Compound; Space group; Case; Method; Remark; net unpaired spin inside the atomic Voronoi polyhedron [electrons]
ferroelectric orthorhombic HfO₂; -; Sc(Hf), charge 0, spin 1/2, about C1 symmetry, nucleus: Hf with 7 O at 2.03 to 2.24 Å, 2.24 Å from the atom with the most spin; DD-PBE0 on HSE06 geometries; "a lower, rearranged state exists; the electron may be partly the host's own"; -0.009
3C-CSi; F4̄3m; C(Si)-B(Si) associate, 3C polytype, charge 0, spin 1/2, about Cs symmetry, nucleus: C with 4 C at 1.57 to 1.68 Å, part of the defect, 1.57 Å from the atom with the most spin; r²SCAN on HSE06 geometries; -; -0.012